First-principles data

gas-phase reaction of CoH(PF<sub>3</sub>)<sub>3</sub> with CH<sub>4</sub> giving the oxidative-addition product CoH<sub>2</sub>(CH<sub>3</sub>)(PF<sub>3</sub>)<sub>3</sub> by ωB97M-V//ωB97X-D3(BJ) (remark: this method missed its lab check on activation energies) -> enthalpy of the singlet transition state relative to the separated reactants at 298 K 36.9 kJ mol⁻¹
reaction Ni(tmeda)Cl2* + Al(CH3)2* → Ni(tmeda)Cl* + Al(CH3)2Cl* on Ni(111), tmeda: tetramethylethylenediamine by rev-vdW-DF2 (remark: this method missed its lab check; the path may rise further; only an estimate, as no saddle converged; the top lies below the separated reactants or products) -> activation energy E<sub>a</sub> (reference: reactants adsorbed separately) -0.14 eV